First-principles data

LuBi2O4Cl (space group P4/mmm, #123), at the lattice parameters of SmBi2O4Cl by HSEsol -> theoretical bandgap 2.24 eV
PdTl2F6 (space group Fm-3m, #225), -2.25% strain applied along the [110] axis by HSE06 -> theoretical bandgap 3.02 eV
Sn5Si2C (space group P3m1, #156), P = 8 GPa by r2SCAN -> theoretical bandgap 0.00 eV
AgLaSn (space group P63/mmc, #194) by PBEsol+SOC -> theoretical bandgap 0.00 eV
BeS (space group P-3m1, #164), at the lattice parameters of BeSe by r2SCAN+rVV10 -> theoretical bandgap 4.03 eV; vs experimental value: unstrained BeS (F-43m): band gap = 5.5 eV
ordered Hg0.5Zn0.5O (space group C222, #21) by HLE16 -> theoretical bandgap 0.70 eV
YLu3O8 (space group Cm) by r2SCAN+D3(BJ)-ATM -> theoretical bandgap 4.34 eV
K3Lu3SeS5 (space group P31m, #157) by r2SCAN+D3(BJ) -> theoretical bandgap 2.69 eV
NaRhS2 (space group P-3m1, #164) by PBEsol -> theoretical bandgap 0.83 eV
chalcopyrite CuGaS2 by HSE06 -> theoretical bandgap 2.15 eV; vs experimental value: band gap = 2.5 eV (chalcopyrite)
MnPd7 (space group Fm-3m, #225) by HSE06 (remark: not the ground state) -> theoretical bandgap 0.00 eV
MnGaSi (space group I4/mmm, #139) by HISS -> theoretical bandgap 0.00 eV